DFT results

r2SCAN meta-GGA predicts that Ni$_4$Zn$_5$ (No. 139) has an ε$_2$^inter(3 eV) of 11 and an ε$_2$^inter(5 eV) of 9.3.
r2SCAN meta-GGA predicts that Pt3AuZn8 (I4/mmm) has an ε$_2$^inter(0.5 eV) of 26, an ε$_2$^inter(0.75 eV) of 29, an ε$_2$^inter(1 eV) of 35, an ε$_2$^inter(1.25 eV) of 33, an ε$_2$^inter(1.5 eV) of 34 and an ε$_2$^inter(2 eV) of 12.
r2SCAN meta-GGA gives Au$_6$Ba$_2$GaIn (No. 12) an ε$_2$^inter(3 eV) of 6.1 and an ε$_2$^inter(5 eV) of 4.5.
r2SCAN meta-GGA gives CuPd$_5$Se$_8$ (No. 216) an ε$_2$^inter(3 eV) of 9.0 and an ε$_2$^inter(5 eV) of 4.4.
r2SCAN meta-GGA gives La2NiPtP2 (P-6m2) an ε$_2$^inter(3 eV) of 9.2 and an ε$_2$^inter(5 eV) of 7.7.
r2SCAN meta-GGA predicts that CuInMg$_2$ (No. 38) has an ε$_2$^inter(3 eV) of 9.1 and an ε$_2$^inter(5 eV) of 2.4.
r2SCAN meta-GGA predicts that Ga$_2$PdRhSc$_4$ (No. 166) has an ε$_2$^inter(0.5 eV) of 66, an ε$_2$^inter(0.75 eV) of 19, an ε$_2$^inter(1 eV) of 9.4, an ε$_2$^inter(1.25 eV) of 8.2, an ε$_2$^inter(1.5 eV) of 8.5 and an ε$_2$^inter(2 eV) of 6.7.
r2SCAN meta-GGA predicts that CaNi$_4$Sn$_{12}$ (No. 204) has an ε$_2$^inter(0.5 eV) of 130, an ε$_2$^inter(0.75 eV) of 75, an ε$_2$^inter(1 eV) of 57, an ε$_2$^inter(1.25 eV) of 43, an ε$_2$^inter(1.5 eV) of 39 and an ε$_2$^inter(2 eV) of 30.
r2SCAN meta-GGA predicts that Ag$_2$RuZn$_5$ (No. 139) has an ε$_2$^inter(3 eV) of 16 and an ε$_2$^inter(5 eV) of 7.8.
r2SCAN meta-GGA predicts that LaPd3O4 (Pm-3n) has an ε$_2$^inter(3 eV) of 6.9 and an ε$_2$^inter(5 eV) of 4.7.
r2SCAN meta-GGA gives CeSiTc (No. 62) an ε$_2$^inter(3 eV) of 17 and an ε$_2$^inter(5 eV) of 11.
r2SCAN meta-GGA predicts that AlGa (No. 12) has an ε$_2$^inter(3 eV) of 4.4 and an ε$_2$^inter(5 eV) of 0.93.
r2SCAN meta-GGA predicts that CuZrSnS4 (Imma) has an ε$_2$^inter(0.5 eV) of 3.4, an ε$_2$^inter(0.75 eV) of 1.0, an ε$_2$^inter(1 eV) of 2.0, an ε$_2$^inter(1.25 eV) of 5.2, an ε$_2$^inter(1.5 eV) of 10 and an ε$_2$^inter(2 eV) of 6.6.
r2SCAN meta-GGA predicts that MgZn6Ga6 (Immm) has an ε$_2$^inter(0.5 eV) of 203, an ε$_2$^inter(0.75 eV) of 184, an ε$_2$^inter(1 eV) of 122, an ε$_2$^inter(1.25 eV) of 78, an ε$_2$^inter(1.5 eV) of 57 and an ε$_2$^inter(2 eV) of 29.
r2SCAN meta-GGA gives Ca3Al4Si2 (P-62m) an ε$_2$^inter(0.5 eV) of 27, an ε$_2$^inter(0.75 eV) of 22, an ε$_2$^inter(1 eV) of 16, an ε$_2$^inter(1.25 eV) of 26, an ε$_2$^inter(1.5 eV) of 29 and an ε$_2$^inter(2 eV) of 27.
r2SCAN meta-GGA gives Fe5Al3 (Cmmm) an ε$_2$^inter(3 eV) of 10 and an ε$_2$^inter(5 eV) of 6.5.
r2SCAN meta-GGA predicts that Sc4Mg2Zr (Cmmm) has an ε$_2$^inter(0.5 eV) of 79, an ε$_2$^inter(0.75 eV) of 61, an ε$_2$^inter(1 eV) of 47, an ε$_2$^inter(1.25 eV) of 32, an ε$_2$^inter(1.5 eV) of 27 and an ε$_2$^inter(2 eV) of 14.
r2SCAN meta-GGA gives Ba$_3$Pt$_4$Sn$_4$ (No. 71) an ε$_2$^inter(0.5 eV) of 54, an ε$_2$^inter(0.75 eV) of 32, an ε$_2$^inter(1 eV) of 26, an ε$_2$^inter(1.25 eV) of 28, an ε$_2$^inter(1.5 eV) of 22 and an ε$_2$^inter(2 eV) of 11.
r2SCAN meta-GGA gives Ag$_2$In$_3$Mg$_3$Rh (No. 189) an ε$_2$^inter(0.5 eV) of 99, an ε$_2$^inter(0.75 eV) of 48, an ε$_2$^inter(1 eV) of 36, an ε$_2$^inter(1.25 eV) of 28, an ε$_2$^inter(1.5 eV) of 30 and an ε$_2$^inter(2 eV) of 20.
r2SCAN meta-GGA gives NiOZr$_3$ (No. 63) an ε$_2$^inter(3 eV) of 14 and an ε$_2$^inter(5 eV) of 8.8.
r2SCAN meta-GGA gives AgCa$_4$CuN$_2$ (No. 38) an ε$_2$^inter(0.5 eV) of 2.0, an ε$_2$^inter(0.75 eV) of 0.51, an ε$_2$^inter(1 eV) of 2.4, an ε$_2$^inter(1.25 eV) of 16, an ε$_2$^inter(1.5 eV) of 19 and an ε$_2$^inter(2 eV) of 11.
r2SCAN meta-GGA gives HfN$_4$Sc$_2$Y (No. 10) an ε$_2$^inter(0.5 eV) of 0.18, an ε$_2$^inter(0.75 eV) of 1.4, an ε$_2$^inter(1 eV) of 1.4, an ε$_2$^inter(1.25 eV) of 0.43, an ε$_2$^inter(1.5 eV) of 0.22 and an ε$_2$^inter(2 eV) of 0.09.
r²SCAN+rVV10 gives BaAg2SnAs (I4mm) an ε$_2$^inter(0.5 eV) of 9.9, an ε$_2$^inter(0.75 eV) of 6.8, an ε$_2$^inter(1 eV) of 9.9, an ε$_2$^inter(1.25 eV) of 11, an ε$_2$^inter(1.5 eV) of 17 and an ε$_2$^inter(2 eV) of 12.
r2SCAN meta-GGA gives Ag$_2$AlCa$_6$ (No. 69) an ε$_2$^inter(3 eV) of 3.4 and an ε$_2$^inter(5 eV) of 3.1.